Computed values

At the DFT-PBEsol level, cubic Fe2GeN4 [Fd-3m, No. 227] shows a formation energy per atom of -0.1 eV/atom.
According to SevenNet-l3i5 (machine-learned potential), monoclinic TiTaNbC3 [Pm, No. 6] has a G_VRH of 179.9 GPa, a Hill-averaged Young's modulus of 448.0 GPa, a ν_VRH of 0.245, a longitudinal wave speed c_L in a polycrystal of 7.687 km/s, a polycrystalline transverse sound velocity of 4.466 km/s and an elastic Debye temperature θ_D of 663.8 K.
According to DFT-PBE, YInN2 [R-3m] (remark: without LO-TO splitting) has an ω_max(Γ) of 528 cm⁻¹.
At the PET-OMAD-S+D3(BJ) (machine-learned potential) level, rhombohedral Bi4Te2Se [R-3m, No. 166] (+1.6% uniaxial strain along [1-100]) (remark: without LO-TO splitting) shows an ω_max(Γ) of 137 cm⁻¹.
At the DFT-r2SCAN level, rhombohedral GeSb2S4 [R3m, No. 160] (-1.5% biaxial strain in the (0001) plane) shows a calculated E_g of 0.2 eV.
According to PET-MAD-S 1.6 (machine-learned potential), SrCuSb [P63/mmc] (-1% uniaxial strain along [0001]) has a ΔE vs. the undeformed cell of 0.524 meV atom⁻¹ and a uniaxial stress σ (positive in tension) of -0.614 GPa.
At the PET-OMat-S (machine-learned potential) level, rhombohedral HfNbO4 [R-3m, No. 166] (-3% biaxial strain in the (0001) plane) shows a ΔE vs. the undeformed cell of 23.27 meV atom⁻¹ and a half-trace of the in-plane stress tensor (compression negative) of -11.09 GPa.
According to rSCAN, an isolated sheet of TiSnSe4 (+4% biaxial strain in its plane) (remark: doubtful) has a DOS within ~0.2 eV of E_F of 0.242 states/eV per atom.